First-principles data

* AcVO4 (Pnma): r2SCAN meta-GGA density 6.61 g/cm³, energy above competing phases 45 meV/atom, cohesive energy 6.52 eV/atom
* AlGa₁₂InN₁₄ (R3): r2SCAN meta-GGA density 6.02 g/cm³, energy above competing phases 23 meV/atom, cohesive energy 4.49 eV/atom
* WV₂O₈ (P2₁2₁2₁): r2SCAN+U density 4.40 g/cm³, energy above competing phases 35 meV/atom
* Ta5VRe4 (P4/mmm): r2SCAN meta-GGA density 17.59 g/cm³, energy above competing phases 39 meV/atom, cohesive energy 7.79 eV/atom, states at Fermi level 0.26 per eV per atom
* SnCu₂PbCaTe₄ (P1): r2SCAN+rVV10 density 6.32 g/cm³, energy above competing phases 53 meV/atom, cohesive energy 3.56 eV/atom
* trirutile zinc tantalate: r2SCAN meta-GGA density 8.42 g/cm³, energy above competing phases 7 meV/atom, cohesive energy 6.61 eV/atom
* KSbS₂ (C2/c): r2SCAN+rVV10 density 3.26 g/cm³, energy above competing phases -24 meV/atom, cohesive energy 3.34 eV/atom [lab value: density = 3.26 g/cm³ (monoclinic, X-ray density)]
* Pd₆PH₂ (Cmcm): r2SCAN meta-GGA density 10.22 g/cm³, energy above competing phases 74 meV/atom, cohesive energy 3.84 eV/atom, states at Fermi level 0.35 per eV per atom